When Mg(CH₂N₅)₂·4H₂O (P1̄) is calculated with r2SCAN+rVV10, the electrons per atom (filled shells, H 1s) is 0.4 and the band centre from the valence band top (filled shells, H 1s) is -7.26 eV.